formula	case	functional	remark	result
perovskite modification of SrHfO3	coherently strained (001) film, biaxial ε∥ = -1%, P21/m symmetry, referred to pseudocubic axes with b ≥ a	r2SCAN+rVV10	not checked against measurements	unit-cell dimension a 4.035 Å; length of lattice vector b 4.035 Å; unit-cell dimension c 4.106 Å; formula unit volume Vfu 66.84 Å^3; mean metal–anion–metal bridging angle between octahedra 157.0 degrees; maximum angular distortion of the unit cell from 90° 0.2 degrees
hydroxyl-terminated bixbyite In2O3(111) with 3.4 bridging OH groups per square nanometer	band of the skeletal bend at Si bonded to three C and O (mixed with the skeletal bend at In bonded to six O; the lower in wavenumber of 2 such; one mode per cell) at the reacting site after the step O-H* + SiMe3(NMe2) → O-SiMe3* + HNMe2, slab model with a cell area of 1.8 nm²	r2SCAN+rVV10	such values missed their lab check in r2SCAN+rVV10; noisy force constants; the product may have lower forms; less sure, as it couples to atoms that were held	ν̃_harm 306 1/cm; harmonic frequency ω of the deuterated analog (D for H) 282 1/cm
gaseous AlMe2(SiCl3)	name: dimethyl(trichlorosilyl)aluminium	ωB97M-V//ωB97X-D3(BJ)	not checked against measurements	vertical ionization potential 9.46 eV; adiabatic ionization energy (AIE) including structural rearrangement of the cation 8.34 eV; vertical electron affinity 0.36 eV; electron affinity E(optimized neutral) − E(optimized anion) 1.02 eV; negative-ion vertical detachment energy 1.83 eV
gaseous Hf(MeCp)(NMe2)3	-	PBE0-D3(BJ)	-	shortest Hf-C bond length (center to ligand) 2.527 Å; longest Hf-C bond length, centre to ligand 2.549 Å; Hf-N bond length (central atom to ligand) 2.050 Å; IAO atomic charge at the Hf centre 1.34 e; QTAIM atomic charge q(Hf) at the central atom 2.38 e
the gas-phase reaction Hf(OtBu)4 → Hf(OtBu)3 + OtBu	-	a collision-limit estimate on r2SCAN-D4//PBE0-D3(BJ)	not checked against measurements	log10 of an upper bound on the high-pressure rate constant in s⁻¹ at 200 °C -32.7; log10 of an upper bound on the high-pressure rate constant in s⁻¹ at 300 °C -23.5; log10 of an upper bound on the high-pressure rate constant in s⁻¹ at 400 °C -17.0
gallium-doped wurtzite Al0.67Sc0.33N (16.7% of cation sites)	(0001) film, -1% biaxial strain, Al24Sc16Ga8N48 SQS cell, homogeneous polarization switching via the h-BN-like structure	r2SCAN+rVV10	-	V‡ per cation site 21.01 Å^3; saddle-point c/a ratio 1.431; computed energy gap (at the transition state) 1.99 eV
decomposition of CH3N* into CH2N* and H* over Si/Ti-terminated TiSi2(131) in the C54 phase (lattice constants ordered a < b < c)	-	harmonic transition-state theory on RPBE//rev-vdW-DF2	-	log10 of the forward rate constant in s⁻¹ at 200 °C 3.7; log10 of the forward rate constant in s⁻¹ at 300 °C 5.2; log10 of the forward rate constant in s⁻¹ at 400 °C 6.3; log10 kb (s⁻¹ per site, unit coverages) at 300 °C 9.3
CH3C(CH)NH adsorbate on CoSi2(111), Si-terminated	-	r2SCAN+rVV10//rev-vdW-DF2	the same calculation in rev-vdW-DF2 missed its lab check	formation energy taking CH4(g), NH3(g) and H2(g) as reference states 2.27 eV